Calculated properties

With r2SCAN+rVV10 with HSE06 band edges, we obtain for Ti5Te4 (110) [I4/m] deposited on BaTiO3 (210) [P4mm] (remark: this method failed a lab check: a barrier's change between two metals on one substrate) an n-type barrier height of 0.10 eV and a p-type barrier height of 3.18 eV.

With r2SCAN with hybrid band edges, we obtain for amorphous Ta0.9Zr0.1O1.49N0.64 on GaN (remark: a learned potential made the glass; this method failed a lab check: barrier for electrons) a conduction-band edge of Ta0.9Zr0.1O1.49N0.64 above that of GaN of 0.576 eV.

Calculations on the Ni (111)–Sb2O3 (100) interface with r2SCAN+rVV10 with HSE06 band edges yield an n-type barrier height of 1.33 eV.

With r2SCAN with HSE06 band edges, we obtain for the NbCo2Ga–β-Ga2O3 (100) interface (remark: this method failed its lab check) an n-type barrier height of 0.83 eV and a p-type barrier height of 3.35 eV.

With r2SCAN with hybrid band edges, we obtain for the a-Y0.7Ga0.3O1.5/Ge insulator-semiconductor interface (remark: a learned potential made the glass; this method failed its lab check) a conduction-band edge of Y0.7Ga0.3O1.5 above that of Ge of 1.991 eV and a valence-band edge of Ge above that of Y0.7Ga0.3O1.5 of 2.923 eV.

Calculations on Mo2C (010) [Pbcn] deposited on InGaZnO4 (11-20) [R3m] with r2SCAN+rVV10 with HSE06 band edges (remark: this method failed a lab check: a barrier's change between two metals on one substrate) yield an n-type barrier height of -0.19 eV and a p-type barrier height of 3.17 eV.

Calculations on Ti2InN (10-10) [P6_3/mmc] deposited on Ag2GeS3 (100) [Cmc2_1] with r2SCAN+rVV10 with HSE06 band edges (remark: this method failed a lab check: a barrier's change between two metals on one substrate) yield an n-type barrier height of 0.32 eV and a p-type barrier height of 1.30 eV.

With r2SCAN with HSE06 band edges, we obtain for the Ru2Si–Si (001) interface, with interfacial B (remark: this method failed its lab check) an n-type barrier height of 0.69 eV and a p-type barrier height of 0.43 eV.

With r2SCAN+rVV10 with HSE06 band edges, we obtain for the K (110)–BeAl2O4 (100) interface an n-type barrier height of 3.66 eV.

With r2SCAN with HSE06 band edges, we obtain for the OsB2–InGaAs2 (110) interface (remark: this method failed its lab check) an n-type barrier height of -0.28 eV and a p-type barrier height of 0.80 eV.

With r2SCAN with HSE06 band edges, we obtain for Ni3Si on 6H-SiC(0001) (remark: this method failed its lab check) an n-type barrier height of 1.35 eV and a p-type barrier height of 1.56 eV.

With r2SCAN+rVV10 with HSE06 band edges, we obtain for Re (10-10) [P6_3/mmc] deposited on AlSb (110) [F-43m] (remark: this method failed a lab check: a barrier's change between two metals on one substrate) an n-type barrier height of 0.81 eV and a p-type barrier height of 0.74 eV.